Simulation summary

Within SevenNet-0 (machine-learned potential), the orthorhombic MgHgS₂ (010) surface (Pmc2₁) (14.0 Å slab) is found to have an E_surf of 0.2 J m⁻².
Within r2SCAN, Gd at the Ca position in orthorhombic calcium zirconium oxide (1 in every 8 substituted) (remark: doubtful) is found to have a total magnetic moment per cell of 6.46 μ_B and a highest spin moment of any atom of 6.834 μ_B.
Within r2SCAN+rVV10, monoclinic nickel diphosphate (Ni₂P₂O₇) (C2/m) (remark: not the ground state) is found to have a highest spin moment of any atom of 1.738 μ_B.
Co at the Ir position (site 2 of 2) in tetragonal Ti₅Ir₃ (P4/mmm) (1 in every 12 substituted) was studied in r2SCAN, where its DOS within ~0.4 eV of E_F equals 0.583 states/eV per atom, its degree of spin polarisation around E_F equals 7.98 %, its total magnetic moment per cell equals 1.956 μ_B and its highest spin moment of any atom equals 1.695 μ_B.
Within SOGGA, Mg3Hf2TaN6 (C2/m) is found to have a DOS within ~0.4 eV of E_F of 0.162 states/eV per atom.
Within rMS-RPBEl, monoclinic Ca₂PtGe₂ (C2/m) is found to have a DOS within ~0.4 eV of E_F of 0.407 states/eV per atom.
Mn at the Sc position in NiAs-type scandium monotelluride (1 in every 18 substituted) was studied in PBEsol, where its cell parameter a equals 4.060 Å, its lattice parameter c equals 6.851 Å, its mean distance between the dopant and its 6 nearest neighbours equals 2.838 Å and its lattice volume change on a per-atom basis equals -0.332 %.
Within PBEsol, Be at the Sn position (site 1 of 2) in orthorhombic iron distannide (FeSn₂) (Fmmm) (1 in every 24 substituted) is found to have a DOS within ~0.4 eV of E_F of 0.545 states/eV per atom, a total magnetic moment per cell of 0.066 μ_B and a highest spin moment of any atom of 1.687 μ_B.
Within LDA, Ba6SbAsCl2Br4 (I4/mmm) is found to have a m_e* of 0.31 m_e.
S at the N position (next to 5 Hf and 1 Zr) in orthorhombic Hf₅ZrC₃N₃ (Amm2) (with 8.33% sulfur) was studied in HSE06, where its DOS within ~0.4 eV of E_F equals 0.180 states/eV per atom.
trigonal Mg₄Zn₄S₅Te₃ (P3m1) was studied in HSE06, where its cell parameter a equals 4.111 Å and its lattice parameter c equals 27.12 Å.
tetragonal La₂Ni₂Sn (P4/mbm) was studied in r2SCAN+rVV10, where its DOS within ~0.2 eV of E_F equals 0.678 states/eV per atom.
Si substituting for In in La4InGa2 (R-3m) (1 in 4) was studied in r2SCAN, where its substitution energy E_sub equals -0.1 eV.
Within r2SCAN, monoclinic FeMn₂S₄ (Cm) is found to have a DOS within ~0.4 eV of E_F of 0.457 states/eV per atom and a highest spin moment of any atom of 3.862 μ_B.
Co substituting for Mo in scheelite-type BaMoO4 (I41/a) (1 in 4) was studied in HSE06, where its cell parameter a equals 5.570 Å, its lattice parameter c equals 12.89 Å, its mean distance between the dopant and its 4 nearest neighbours equals 1.659 Å and its lattice volume change on a per-atom basis equals -1.162 %.
the orthorhombic Rb₃AuSn₄ (100) surface (Pmmn) (10.6 Å slab) was studied in PBEsol, where its electron affinity equals 2.9 eV.
A neutral Pd antisite on the Si site in rhombohedral Mg₂Pd₃Si (R3̄m) (24-atom cell, chemical potentials of the pure elements) was studied in HSE06 (remark: doubtful: it includes the strain energy of another functional's geometry), where its formation enthalpy equals 1.8 eV.
Within r2SCAN, orthorhombic BaCoGa₄ (Pmma) is found to have a DOS within ~0.4 eV of E_F of 0.451 states/eV per atom.
A slab cut parallel to the (100) plane of Zn₂InAl₂ (ca. 10 Å thick, in the ordered crystal's own setting, outermost In sites occupied by Mg) was studied in PBEsol, where its E_vac − E_F equals 4.4 eV.
Te at the P position (next to 3 Al and 1 In) in orthorhombic InAl₅P₆ (C222) (1 in every 12 substituted) was studied in r2SCAN, where its cell parameter a equals 5.587 Å, its lattice parameter b equals 16.68 Å, its lattice parameter c equals 5.608 Å, its mean distance between the dopant and its 4 nearest neighbours equals 2.713 Å and its lattice volume change on a per-atom basis equals 2.523 %.
The neutral H interstitial in monoclinic CaCoS₂O₈ (C2/m) (36 atoms/cell) was studied in HSE06, where its calculated HOMO-LUMO energy gap ΔE_HL equals 0.242 eV, its total magnetic moment per cell equals 8 μ_B and its highest spin moment of any atom equals 2.717 μ_B.
Within HISS, a neutral vacancy on the Au sublattice (site 2 of 3) in monoclinic PtAu₃ (C2/m) (32 atoms/cell) is found to have a DOS within ~0.4 eV of E_F of 0.180 states/eV per atom.
The (11-20) surface of SrAu2AgZn2 (P-3m1) (4.5 Å film) was studied in HSE06 (remark: doubtful), where its DOS within ~0.2 eV of E_F equals 0.308 states/eV per atom.
A neutral vacancy on the Ge sublattice in a sheet of AlGeTe₃ (40-atom cell, chemical potentials of the pure elements) was studied in mBEEF (remark: doubtful: it includes the strain energy of another functional's geometry), where its formation enthalpy equals 2.4 eV.